Compound; System; Theory; Remark; Infrared intensity (per cell, field normal to the surface) [km/mol]
α-cristobalite SiO2(101) surface with 4.9 single silanol groups per nm²; "band of the bend of OH bonded to Si (mixed with the Si-O stretch of OH bonded to Si; motion of the slab's own bonds; 3 modes per cell) at the reacting site after the step Ga-O-H* + HfCl4 → Ga-O-HfCl3* + HCl (earlier: GaMe3 binds at O-H and loses Me as CH4, then H2O replaces the grafted group's Me with OH, releasing CH4 (twice)), in-plane cell area of 1.6 nm²"; r²SCAN+rVV10; "not checked against measurements; the product may have lower forms"; 220